diamond (C), N-N pair (N<sub>C</sub>–N<sub>C</sub>), charge +1, spin 1/2, about D3d symmetry, nucleus: N with 3 C at 1.48 Å, part of the defect and with the most spin, mean of 2 alike | r²SCAN on HSE06 geometries (remark: in a test radical the isotropic part was over 25% off the all-electron value) | isotropic part of the nitrogen-14 hyperfine tensor 102 MHz | axial part b of the ¹⁴N hyperfine interaction (A∥ = a<sub>iso</sub> + 2b) 25.9 MHz
aqueous oxidation of the Si-H bond of Si-H on the dimer of a nine-atom cage cut from Si(100) and capped with H (a cluster model of silicon) by H2O2 with HF, 3 further explicit waters, etchant at 1 mol/L, its parts already together, one-step oxidation | ωB97M-V/C-PCM//B3LYP-D4 (remark: this method missed its lab check) | Δ‡G at 25 °C (greatest increase from the reactants or any preceding local minimum) 145.4 kJ/mol | decadic logarithm of the Eyring–Polanyi rate per bond in s⁻¹ at 25 °C with the pre-formed etchant complex at 1 mol dm⁻³ -12.7
HfZrO<sub>4</sub> [Pc], N-Y pair (N<sub>O</sub>–Y<sub>Hf</sub>), polar orthorhombic phase, Hf and Zr in alternate (001) planes, charge +2, at a 3-fold site of O, C1 symmetry, atom: the defect's N, with 2 O and 2 Zr as neighbours | r2SCAN | single-atom spring constant k<sub>max</sub> along the stiffest direction with all other atoms clamped 33.3 eV/Å² | middle eigenvalue of the on-site force-constant matrix with all other atoms held fixed 17.3 eV/Å² | smallest eigenvalue of the on-site force-constant matrix with all other atoms held fixed 15.1 eV/Å²
H-covered AlN(000-1) surface, reaction AlCH3(g) + H* → AlH(CH3)* (insertion in a surface bond) at a surface N atom, H on three top atoms in four, 1.00 nm² cell | r²SCAN+rVV10 | outward dipole change Δμ per cell (TS − initial surface) -0.38 e Å | Δμ (outward, per cell), adsorbed products minus pre-step surface -0.48 e Å
argon at the Σ17 (410)[001] symmetric tilt boundary in face-centered cubic copper, one solute atom per 0.79 nm² | r2SCAN (remark: not checked against measurements) | E<sub>seg</sub>^FS (substitutional site in bulk Cu → as-cleaved surface site, negative = bound) -5.48 eV
β-Si<sub>3</sub>N<sub>4</sub>(0001) with surface densities of 6.0 nm⁻² for NH<sub>2</sub> and 6.0 nm⁻² for NH, band of the symmetric Si-N stretch of NH bonded to two Si (mixed with the rock of CH3 bonded to Si; symmetric Si-C stretch of CH3 bonded to Si; one mode per cell) at the reacting site after the step N-H* + SiMe3Cl → N-SiMe2Cl* + CH4, 1.5 nm² cell | r²SCAN+rVV10 (remark: the product may have lower forms; less sure, as it couples to atoms that were held) | assigned motion's contribution to the vibrational band 29 %
the aqueous cleavage of the Si-N bond of Si(NH2)2F-NHSiH3 (a cluster model of silicon nitride) by HF2⁻, 6 further explicit waters, etchant at 1 mol/L, associative path | LC-ωPBE-D3(BJ)/SMD//B3LYP-D4 (remark: this method missed its lab check) | Gibbs free energy of TS2 (Si–O bond formation) relative to the separated reactants at 25 °C 17.1 kJ/mol | Gibbs free energy of the second intermediate (adduct) relative to the separated reactants at 25 °C 8.1 kJ/mol | Gibbs energy ΔG of transition state 3 (involving 2 hydrogen transfers) at 25 °C referenced to the reactants at infinite separation 8.8 kJ/mol
CH3CH2O adsorbed on Mo(110) precovered with 8.9 Cl per nm², 1.12 nm² cell | r²SCAN+rVV10//rev-vdW-DF2 (remark: the same calculation in rev-vdW-DF2 missed its lab check on clean surfaces; the layer rearranges into a higher form than its reference, and a lower one may exist) | ΔE<sub>form</sub> with CH<sub>4</sub>, H<sub>2</sub>O and H<sub>2</sub> gases as the energy reference 0.98 eV | ΔΔE_ads vs. clean surface (positive = weaker binding) 1.12 eV
amorphous 2:3:1 indium-gallium-zinc oxide, Ga atom (bonded to 4 O; 3.43 Å from the defect) at an O vacancy holding one H (charge +1; as H on metal; the missing O was bonded to 2 Ga and 1 Zn; nearest metals Ga at 1.7 Å, Ga at 1.7 Å, Zn at 2.6 Å, Ga at 3.5 Å and Zn at 3.5 Å) | r2SCAN (remark: such values missed their lab check; a learned potential made the glass; includes a lasting rearrangement of the glass) | ⁷¹Ga NMR quadrupolar coupling parameter C_Q 13.0 MHz | quadrupolar asymmetry parameter η<sub>Q</sub> 0.81
Ru [P63/mmc], solute W on the (0001) surface, unreconstructed, with the B step (close-packed, with a triangular microfacet), on the vicinal (01-19) surface with terraces 10.5 Å wide on average, between A and B steps in turn, one W per 8.1 Å of step, with W attached to the step as an adatom | PBEsol (remark: converged only to about 0.04 eV) | WF shift vs. the pristine surface -0.09 eV
diamond-cubic Ge, As-vacancy pair (As<sub>Ge</sub>–v<sub>Ge</sub>), at the measured lattice, charge 0, spin 1/2, about Cs symmetry, nucleus: Ge with 4 Ge at 2.45 to 2.46 Å, 4.18 Å from the atom with the most spin | r²SCAN on HSE06 geometries (remark: probably depends on the cell's size; sensitive to the k-mesh) | net spin within the atom's Voronoi cell 0.032 electrons
W(CH<sub>3</sub>)<sub>2</sub>(CH)* → W(CH<sub>3</sub>)(CH)* + CH<sub>3</sub>* on W(110) | rev-vdW-DF2 (remark: this method puts whole depositions too far uphill) | surface reaction energy ΔE, each adsorbate in its own cell -0.35 eV